| Formula | Method | Remark | Point-defect segregation energy from bulk TaN (negative if exothermic) [eV] |
|---|---|---|---|
| diffusion of the pair of substitutional W and a vacancy on Ta sites along the (11-21) twin boundary in WC-type TaN | PBEsol | not checked against measurements; not relaxed in its magnetic state | -1.09 |